1. Fe5B2 (Cmmm): DFT (r2SCAN) root-mean-square displacement of iron atoms along a at 298 K 0.059 Å, rms displacement of Fe along the b axis at 298 K 0.057 Å, 298 K rms displacement ⟨u_c²⟩^(1/2) of iron atoms 0.058 Å, root-mean-square displacement of boron atoms along a at 298 K 0.059 Å, rms displacement of B along the b axis at 298 K 0.067 Å, 298 K rms displacement ⟨u_c²⟩^(1/2) of boron atoms 0.066 Å